DFT results

Compound; Symmetry; Case; Functional; Remark; Result
rhombohedral LaAlO3; R-3c; C on Al's site; r2SCAN; -; "N_unpaired (q = +1) 0.0; N_unpaired (q = 0) 1; N_unpaired (q = -1) 0.0; C local moment for q = 0 (PAW sphere) 0.47 μB"
amorphous Si28B6P4O75 (BPSG, 3 B : 2 P : 14 Si); -; reaction P-O + HF → P-F + H-O of one molecule with one P-O bond, one representative 1.56 Å P–O bond in a 134° P–O–Si linkage, with 4 O ligands on the attacked P and 1 P and 1 Si on the leaving O; r2SCAN+rVV10; the glass is a bond-switching model; "zero-point energy correction to the pre-reaction complex energy (relative to the free gas and the empty glass) 0.07 eV; reaction-energy zero-point correction ΔZPE (free gas and pristine glass as reference) 0.11 eV"